Calculations on HfAsP in P4/nmm with DFT (PBEsol) yield a bulk modulus B0 of 133 GPa.
With r2SCAN meta-GGA, we obtain for IrFeTi₂ in Fm3̄m an a-axis lattice constant of 6.107 angstrom.
With DFT (PBEsol), we obtain for Ag at the Zn position (Ag_Zn) in LiNbO3-type zinc metatitanate (7.14% Ag) a net μ_spin per cell of 1 Bohr magnetons and a largest atomic spin magnetic moment of 0.392 Bohr magnetons.
Calculations on Ga₆Pd₃NiCa in P6̄m2 with r2SCAN meta-GGA (remark: doubtful) yield a VRH shear modulus G of 30.29 GPa, an aggregate Young's modulus Y (VRH) of 83.48 GPa, a ν (Hill average) of 0.378, a longitudinal wave velocity of the polycrystalline aggregate of 4.462 km/s, an isotropic aggregate VS of 1.977 km/s and a Debye temperature (elastic) of 262.1 K.
Calculations on a neutral Pt vacancy (6-fold site) in CaMg2Pt9 in R-3m (36-atom cell) with DFT (PBEsol) (remark: doubtful: it relaxed to a cell whose proportions differ from the given one's by over 8%) yield a N(E) within ~0.4 eV of EF of 0.664 states/eV per atom.
With r2SCAN meta-GGA, we obtain for the (101) facet of Mn₅VTa₄ in P4/mmm (11.7 Å film) a N(E) within ~0.2 eV of EF of 0.499 states/eV per atom.
Calculations on Ti₃Zr₂Ge₄ in P2₁/c with DFT (PBEsol) yield a bulk modulus B0 of 145 GPa.
Calculations on the (112̄0) facet of Y₃Ca in P6̄m2 (7.2 Å film) with TM yield a N(E) within ~0.2 eV of EF of 2.022 states/eV per atom.
Calculations on a neutral Al vacancy in In2AlN3 in P63mc (48-atom cell, from the pure elements) with SCAN+rVV10 (remark: doubtful: it includes the strain energy of another functional's geometry) yield a formation energy of 7.88 eV.
Calculations on the (110) facet of NiK₂O₂ in I4/mmm (11.1 Å film) with HSE06 hybrid DFT yield a nearest-neighbor distance averaged over all atoms of 2.093 angstrom, a slab thickness between the outermost nuclei of 8.434 angstrom and a minimum nearest-neighbour distance of 1.690 angstrom.
Calculations on Na at the Sr position (Na_Sr) (10-fold site) in TiSr₃O₅ in I4/mcm (1 in 12) with r2SCAN meta-GGA yield a net μ_spin per cell of 1 Bohr magnetons and a largest atomic spin magnetic moment of 0.248 Bohr magnetons.
Calculations on the (010) facet of Au₆PdMg₂ in C2/m (5.9 Å film) with rev-vdW-DF2 yield a calculated E_gap of 0.00 eV.
Calculations on a neutral native Sb interstitial (Sbᵢ) in Al₆As₅Sb in R3 (48-atom cell, from the pure elements) with r2SCAN+D3(BJ) (remark: doubtful: it includes the strain energy of another functional's geometry) yield a formation energy of 3.72 eV.
Calculations on a neutral vacant Au site (Va_Au) in AuNi₄Ti in F4̄3m (24-atom cell, from the pure elements) with MACE-MPA-0 (machine-learned potential) yield a formation energy of 2.23 eV.
Calculations on a 2D slab of Sb₂SeTe₂ in C2/m (2 layers) with SevenNet-l3i5+D3(BJ) (machine-learned potential) yield a cleavage energy Ecl of 0.43 J m⁻².
Calculations on the (0001) facet of Al₃Co in P6₃/mmc (7.5 Å film) with r2SCAN meta-GGA yield a N(E) within ~0.2 eV of EF of 0.564 states/eV per atom.
With TASK, we obtain for the (001) facet of cadmium diarsenide (CdAs₂) in P4₁2₁2 (15.4 Å film) a VBM depth below vacuum of 4.61 eV.
With DFT (PBEsol), we obtain for the (110) surface of Ti3MnPd4 in P4/mmm (6.5 Å film) a N(E) within ~0.2 eV of EF of 1.033 states/eV per atom, a spin polarization around the Fermi energy of -21.09 % and a largest atomic spin magnetic moment of 2.122 Bohr magnetons.
Calculations on Ge at the Sb position (Ge_Sb) (site 2 of 4) in Ga₂In₃PSb₄ in R3m (1 in 16) with r2SCAN meta-GGA yield a substitution energy of 0.61 eV.
Calculations on the (010) facet of Cd₂BeMgTe₄ in Cm (8.8 Å film) with DFT (PBEsol) yield a VBM depth below vacuum of 5.46 eV.
With r2SCAN meta-GGA, we obtain for the (110) facet of Zn₂ScLa in P4/mmm (4.9 Å film) a nearest-neighbor distance averaged over all atoms of 2.814 angstrom, a slab thickness between the outermost nuclei of 2.716 angstrom and a minimum nearest-neighbour distance of 2.698 angstrom.
Calculations on Cr₂V in Fd3̄m with r2SCAN meta-GGA yield a V/N of 12.3 Å³/atom.
With HSE06 hybrid DFT, we obtain for Cd₁₂Gd₃La in P6̄m2 a N(E) within ~0.4 eV of EF of 0.458 states/eV per atom, a spin polarization around the Fermi energy of -6.99 % and a largest atomic spin magnetic moment of 7.252 Bohr magnetons.
With r2SCAN+rVV10, we obtain for Zr at the In position (Zr_In) (3-fold site) in In₃Se₄ in R3̄m (1 in 12) a N(E) within ~0.4 eV of EF of 0.234 states/eV per atom.
Calculations on the (100) facet of GaAg₂Ca in Pnma (3.9 Å film) with r2SCAN meta-GGA (remark: doubtful) yield a N(E) within ~0.2 eV of EF of 0.481 states/eV per atom.
With DFT (PBEsol), we obtain for a neutral vacant Al site (Va_Al) (site 2 of 3) in Al₅Co₄Fe in P4/mmm (40-atom cell, from the pure elements) a formation energy of 3.67 eV.
Calculations on Li at the Pd position (Li_Pd) (site 1 of 4) in Ag₂Pd₉Cr in P4/mmm (1 in 18) with DFT (PBEsol) (remark: not the ground state) yield an a-axis lattice constant of 3.886 angstrom, a unit cell dimension c of 11.60 angstrom, a ⟨dNN⟩ (dopant site, 12-fold coordination) of 2.664 angstrom and a per-atom volume change ΔV/V0 of -0.752 %.
Calculations on a neutral Te-on-Br antisite in Sr2TeBr2 in R-3m (35-atom cell) with r2SCAN+D4 yield a net μ_spin per cell of 1 Bohr magnetons and a largest atomic spin magnetic moment of 0.628 Bohr magnetons.
With r2SCAN meta-GGA, we obtain for Ti₃Nb₂HfC₆ in C2/m an a-axis lattice constant of 5.442 angstrom, a lattice parameter b of 9.419 angstrom and a unit cell dimension c of 5.417 angstrom.
Calculations on a neutral vacant Mn site (Va_Mn) in manganese dioxide (MnO₂) in Pnnm (24-atom cell, O-rich) with BEEF-vdW (remark: doubtful: it includes the strain energy of another functional's geometry) yield a formation energy of 2.59 eV.
Calculations on MgCu6O8 in Fm-3m with DFT-LDA yield a N(E) within ~0.4 eV of EF of 0.441 states/eV per atom.
Calculations on the (112̄0) facet of HCoO₂ in R3̄m (11.4 Å film) with r2SCAN meta-GGA yield a calculated E_gap of 0.33 eV.